Crystal  Space group  Theory  Density [g/cm³]  Energy above competing phases [meV/atom]  Cohesive energy [eV/atom]  States at Fermi level [per eV per atom]
GeIrO3  Pm  r²SCAN  10.08  89  5.19  0.24